Relaxed structures from a DFT study of the aqueous equilibrium [Ge(C6H4O2)(OH)4]²⁻ + C6H6O2 ⇌ [Ge(C6H4O2)2(OH)2]²⁻ + 2 H2O; ligand, in any protonation state: catecholate

They can include metastable forms and fragments. Learned potentials proposed many of the starting structures.

A dissolved species (12 C, 1 Ge, 10 H and 6 O atoms, charge -2, singlet), relaxed in B3LYP-D4 in a continuum of water:
29
pbc="F F F"
Ge 0.085 0.943 1.325
O -0.141 1.26 -0.601
C 1.044 1.31 -1.23
C 1.193 1.479 -2.609
C 2.479 1.523 -3.176
C 3.61 1.395 -2.366
C 3.47 1.221 -0.977
C 2.197 1.18 -0.406
O 1.97 1.024 0.911
H 0.301 1.58 -3.233
H 2.588 1.659 -4.255
H 4.61 1.428 -2.807
H 4.348 1.121 -0.333
O 0.165 -0.99 0.984
C -1.064 -1.527 0.927
C -1.32 -2.872 0.648
C -2.645 -3.342 0.616
C -3.708 -2.469 0.859
C -3.46 -1.114 1.137
C -2.148 -0.638 1.171
O -1.819 0.64 1.429
H -0.48 -3.547 0.458
H -2.837 -4.396 0.397
H -4.738 -2.836 0.833
H -4.284 -0.42 1.329
O 0.441 0.679 3.138
O -0.13 2.76 1.69
H 0.588 -0.266 3.284
H -0.317 3.216 0.857

A dissolved species (12 C, 1 Ge, 12 H and 7 O atoms, charge -2, singlet), relaxed in B3LYP-D4 in a continuum of water:
32
pbc="F F F"
Ge 0.269 0.632 -2.25
O 1.863 -2.321 -1.058
C 0.866 -2.242 -0.13
C 1.061 -2.834 1.122
C 0.061 -2.787 2.1
C -1.148 -2.142 1.824
C -1.347 -1.548 0.573
C -0.357 -1.585 -0.423
O -0.567 -1.033 -1.631
H 2.015 -3.331 1.32
H 0.232 -3.253 3.074
H -1.937 -2.095 2.58
H -2.282 -1.032 0.342
O 1.227 0.803 -0.571
C 0.453 1.338 0.384
C 0.824 1.433 1.727
C -0.068 1.984 2.663
C -1.324 2.438 2.255
C -1.707 2.344 0.905
C -0.829 1.795 -0.031
O -1.12 1.637 -1.334
H 1.807 1.065 2.035
H 0.228 2.055 3.713
H -2.018 2.866 2.984
H -2.692 2.688 0.576
O -0.788 0.371 -3.771
O 0.966 2.265 -2.914
O 1.774 -0.369 -2.851
H 1.764 -1.625 -1.774
H -0.617 1.118 -4.362
H 1.813 2.076 -3.342
H 1.576 -0.711 -3.735

A dissolved species (12 C, 1 Ge, 10 H and 6 O atoms, charge -2, singlet), relaxed in B3LYP-D4 in a continuum of water:
29
pbc="F F F"
Ge 1.438 0.604 0.023
O -0.281 1.219 -0.665
C -0.992 1.853 0.281
C -2.27 2.379 0.081
C -2.935 3.029 1.136
C -2.322 3.15 2.386
C -1.036 2.622 2.597
C -0.369 1.976 1.555
O 0.861 1.442 1.665
H -2.741 2.278 -0.901
H -3.935 3.439 0.971
H -2.839 3.656 3.205
H -0.546 2.711 3.571
O 1.677 -0.379 -1.622
C 1.13 -1.607 -1.567
C 1.12 -2.504 -2.637
C 0.525 -3.769 -2.486
C -0.058 -4.131 -1.268
C -0.053 -3.233 -0.186
C 0.537 -1.975 -0.326
O 0.591 -1.054 0.65
H 1.579 -2.209 -3.585
H 0.521 -4.467 -3.327
H -0.52 -5.115 -1.151
H -0.507 -3.506 0.771
O 3.068 0.101 0.799
O 2.233 2.126 -0.712
H 2.945 -0.745 1.252
H 3.179 2.113 -0.51

A dissolved species (12 C, 1 Ge, 10 H and 6 O atoms, charge -2, singlet), relaxed in B3LYP-D4 in a continuum of water:
29
pbc="F F F"
Ge 0.073 1.224 0.852
O 0.845 0.712 -0.866
C 2.03 0.104 -0.695
C 2.82 -0.381 -1.74
C 4.049 -1.003 -1.462
C 4.487 -1.14 -0.142
C 3.699 -0.656 0.917
C 2.477 -0.037 0.65
O 1.661 0.453 1.603
H 2.469 -0.268 -2.769
H 4.662 -1.378 -2.286
H 5.443 -1.623 0.074
H 4.029 -0.757 1.955
O -0.767 -0.556 0.944
C -1.971 -0.558 0.355
C -2.789 -1.685 0.239
C -4.041 -1.583 -0.393
C -4.473 -0.358 -0.908
C -3.656 0.782 -0.799
C -2.413 0.688 -0.172
O -1.568 1.727 -0.022
H -2.443 -2.639 0.646
H -4.675 -2.469 -0.478
H -5.446 -0.279 -1.399
H -3.982 1.746 -1.197
O -0.491 1.64 2.594
O 0.793 2.935 0.573
H -1.424 1.896 2.567
H 0.603 3.466 1.359

A dissolved species with 12 outer waters (12 C, 1 Ge, 34 H and 18 O atoms, charge -2, singlet), relaxed in B3LYP-D4 in a continuum of water:
65
pbc="F F F"
Ge 0.391 0.025 -0.376
O 0.641 0.21 -2.302
C 1.939 0.383 -2.619
C 2.413 0.547 -3.921
C 3.79 0.717 -4.142
C 4.683 0.722 -3.067
C 4.212 0.557 -1.753
C 2.846 0.389 -1.529
O 2.297 0.226 -0.306
H 1.706 0.538 -4.754
H 4.16 0.845 -5.162
H 5.753 0.854 -3.242
H 4.898 0.56 -0.903
O 0.658 -1.915 -0.572
C -0.52 -2.547 -0.74
C -0.656 -3.933 -0.842
C -1.93 -4.498 -1.013
C -3.061 -3.679 -1.082
C -2.934 -2.284 -0.978
C -1.67 -1.719 -0.806
O -1.453 -0.39 -0.69
H 0.237 -4.562 -0.788
H -2.032 -5.583 -1.093
H -4.052 -4.121 -1.215
H -3.81 -1.633 -1.027
O 0.295 -0.224 1.482
O 0.057 1.831 -0.147
H 0.598 -1.118 1.701
H -0.586 2.191 -0.79
O -1.373 1.118 -3.814
H -1.001 1.531 -4.607
H -0.591 0.759 -3.316
O -0.078 -0.738 4.997
H -0.831 -0.518 4.401
H 0.267 -1.578 4.616
O -0.14 3.063 2.219
H -0.044 2.61 1.334
H 0.406 2.518 2.821
O -2.735 2.38 2.481
H -1.797 2.716 2.454
H -3.24 3.02 3.003
O 2.242 -2.834 1.49
H 1.72 -2.583 0.69
H 2.791 -2.041 1.688
O -2.019 2.921 -1.832
H -1.857 2.31 -2.591
H -2.629 2.43 -1.229
O 3.617 -0.419 1.972
H 3.08 0.037 2.65
H 3.213 -0.118 1.121
O 1.536 1.039 3.47
H 1.097 0.527 4.185
H 1.117 0.635 2.662
O -3.087 5.3 -2.664
H -3.986 5.108 -2.968
H -2.73 4.425 -2.371
O -1.979 -0.269 2.984
H -1.216 -0.243 2.354
H -2.356 0.634 2.929
O -3.436 1.374 -0.047
H -3.228 1.748 0.837
H -2.754 0.676 -0.199
O 0.717 -3.111 3.744
H 1.162 -3.78 4.285
H 1.27 -3.031 2.925
